{"formula": "planar-constrained hexagonal h-GaN with 25% of the cations replaced by Be and 25% by Hf", "case": "cell and ions relaxed to zero stress, single Ga24Be12Hf12N48 SQS cell", "xc": "r²SCAN+rVV10", "remark": "not checked against measurements", "lattice constant a [Å]": 3.313, "lattice constant c [Å]": 4.694}
{"formula": "ZB GaN containing 16.7% strontium and 16.7% titanium (cation basis)", "case": "cell and ions relaxed to zero stress, single Ga32Sr8Ti8N48 SQS cell", "xc": "LDA", "remark": "not checked against measurements", "lattice constant a [Å]": 4.627}